Computed values

crystal; symmetry; system; theory; remark; result
Ca₂Os₃B₅; C2; r2SCAN structure, axes b < c < a; r2SCAN; -; v_F (Fermi-surface average) 3.55 ×10⁵ m/s
gaseous RuCl(NH2); -; name: amidochlororuthenium; ωB97M-V//ωB97X-D3(BJ); spin-contaminated; ΔE_relax (cation, neutral geometry → cation geometry) -0.40 eV
CFBrI₂ → CFBrI + I (gas phase); -; -; ωB97M-V//ωB97X-D3(BJ); not checked against measurements; bond dissociation energy at 0 K 1.79 eV
Ta₂O₅ in the amorphous state; -; one H2 molecule, at one cell's lowest site, centred 2.66 Å from the nearest atom of the undisturbed glass, closest contact H to O 2.41 Å; PBE0-D3(BJ) on r2SCAN+rVV10 geometries; "not checked against measurements; a learned potential made the glass"; dissolution energy (referenced to the free gas, negative if favorable) -0.17 eV
AlF₃ (amorphous); -; ligand transfer F* + SiCl4 → Cl* + SiFCl3, which hands Cl to a top Al atom (originally bonded to 5 F), 1.39 nm² cell; rev-vdW-DF2//r2SCAN+rVV10; "r2SCAN+rVV10 missed its lab check on barriers; a higher saddle may lie on the way; one site of one small amorphous model; the barrier may be largely the molecule's release from another site"; "activation energy from the adsorbed state 1.04 eV; transition state energy with respect to the separated reactants 0.46 eV; reverse activation energy from the adsorbed products 0.98 eV; overall barrier including desorption (largest rise from any state to a later one) 1.04 eV"
polar orthorhombic (Pca21) Hf0.5Zr0.5O2 with Te on 3.12% of the cation sites; -; stress-free, one quasi-random Zr16Hf15TeO64 cell, uniform polarization reversal with oxygen crossing the cation planes, through Pbcm; LDA; "the same calculation in r2SCAN+rVV10 missed its lab check; real films switch at far lower fields"; "E_c,int from the path's maximum slope, forward direction 17.0 MV/cm; E_c (intrinsic, max. path slope, backward) 16.5 MV/cm"
SiHCl₂(a) → SiHCl(a) + Cl(a) on the Cu(111) facet; -; -; r2SCAN+rVV10//rev-vdW-DF2; the same calculation in rev-vdW-DF2 missed its lab check; transition-state energy relative to the adsorbed reactant 0.26 eV
4H-SiC; -; point defect Mg_C, 4H polytype, quasi-cubic (k) C site, charge +4, Mg relaxed off the site, like an interstitial beside a vacancy, no free-carrier scattering, 1e20 defects/cm³; HSE06 (partly with r2SCAN force constants) + T-matrix and Boltzmann transport; "the same calculation in r2SCAN missed its lab check on dopants that give free carriers; the defect's scattering is probably a little low; from a small supercell, whose images affect the defect strongly; rough, as an atom is too loosely held to be harmonic"; "avg. phonon-defect scattering rate (ΔIFC only, f = 2 THz) 2.0 ns⁻¹; avg. phonon-defect scattering rate (ΔIFC only, f = 3 THz) 160 ns⁻¹; avg. phonon-defect scattering rate (ΔIFC only, f = 4 THz) 14 ns⁻¹; avg. phonon-defect scattering rate (ΔIFC only, f = 6 THz) 130 ns⁻¹; avg. phonon-defect scattering rate (ΔIFC only, f = 8 THz) 190 ns⁻¹; avg. phonon-defect scattering rate (ΔIFC only, f = 12 THz) 220 ns⁻¹"
amorphous phase of In-Ga-Zn-O with 1:3:2 cation stoichiometry; -; "O atom (bonded to 1 In, 1 Ga and 1 Zn; 3.19 Å from the defect) at an O vacancy (charge 0; the missing O was bonded to 1 In and 2 Ga; nearest metals Ga at 1.5 Å, Ga at 1.6 Å, In at 2.7 Å, Zn at 3.3 Å and In at 3.5 Å)"; r2SCAN; "such values missed their lab check; a learned potential made the glass"; "¹⁷O NMR quadrupolar coupling parameter C_Q 5.43 MHz; EFG asymmetry parameter η 0.23"
diamond cubic Si; Fd-3m; Mg on Si's site, charge 0, spin 1, about C3v symmetry, nucleus: Si with 4 Si at 2.32 to 2.36 Å, 2.32 Å from the atom with the most spin, mean of 3 alike; HSE06; the isotropic part lacks core polarization; "²⁹Si isotropic hyperfine coupling constant 3.47 MHz; ²⁹Si anisotropic hyperfine parameter b (with A∥ = a + 2b) -0.83 MHz"
HfB₁₂; Fm-3m; r2SCAN structure; r2SCAN + Boltzmann transport with a constant relaxation time; this method missed its lab check on Hall coefficients for a constant mean free path; 295 K ordinary Hall coeff. (low field, − for electrons, + for holes) -2.42 ×10⁻¹⁰ m³/C
amorphous SiO2 with 4.1 OH per nm²; -; reaction O-H* + Ru(PhEt)(Et-chd) → O-Ru(Et-chd)(PhEt·H)* (Ru(PhEt)(Et-chd) = (1-ethyl-1,4-cyclohexadiene)(ethylbenzene)ruthenium), 1.45 nm² cell; optB88-vdW//r2SCAN+rVV10; "r2SCAN+rVV10 missed its lab check on barriers; a lower path may exist; an approximate top, which may be no true saddle; one patch of a glass that a learned potential made; the adsorbed and transition states count from slightly different forms of the surface; the slab has a lower form"; activation barrier from the adsorbed state 1.17 eV
the aqueous equilibrium [Au(H2O)2]⁺ + C3H2O4²⁻ ⇌ [Au(C3H3O4)(OH)]⁻ + H2O; -; ligand, in any protonation state: malonate; ωB97M-V/SMD//B3LYP-D4 with 12 explicit outer waters plus a DLPNO-CCSD(T) correction found without them; "the same calculation in ωB97M-V/SMD missed its lab check; the method's mean absolute error on like measurements is 2.3 log units"; log K for binding at 25 °C 4.0
reaction TiCpCl* → TiCl* + (Cp)* on Al-terminated Al3Ti(110); -; -; optB88-vdW//rev-vdW-DF2; this method puts whole depositions too far uphill; reaction energy with each species adsorbed separately 1.18 eV
surface reaction cyclo[CH₂CH₂CH₂CH₂CH₂CH](ads) → cyclo[CH₂CH₂CH₂CH₂CHCH](ads) + H(ads) on Mo(111); -; -; harmonic transition-state theory on optB88-vdW//rev-vdW-DF2; the same calculation in rev-vdW-DF2 missed its lab check on barriers; "log10 of the rate constant of the forward reaction in s⁻¹ at 200 °C 9.9; log10 of the rate constant of the forward reaction in s⁻¹ at 300 °C 10.5; log10 of the rate constant of the forward reaction in s⁻¹ at 400 °C 10.9; 300 °C reverse rate constant per site at unit coverages, log10(k/s⁻¹) 6.4"
trigonal LiNbO₃; -; point defect Ti_Nb, in the growth that favours it most, with chemical potentials relative to the elements of -7.8 eV for Ti and -7.61 eV for Nb; r2SCAN with HSE06 band edges; not checked against measurements; "E_f(q = +2, E_F = E_VBM) -0.88 eV; E_f(q = 0, E_F = E_VBM) 1.98 eV; energy of defect formation with the Fermi level at the gap centre 0.55 eV"